{"compound": "Ce-doped anatase TiO₂ (4 Ce replacing Ti per 8 f.u.)", "system": "one SQS supercell relaxed to zero stress, P21 symmetry, parent anatase axes, a ≤ b", "method": "r2SCAN+rVV10", "remark": "this method missed its lab check; the anatase cell is probably only metastable; the anatase cell is partly reconstructed; functionals disagree on how polar it is", "soft-mode wavenumber along c [cm⁻¹]": 242, "relative contribution of the soft mode to the lattice dielectric constant along c": 0.11}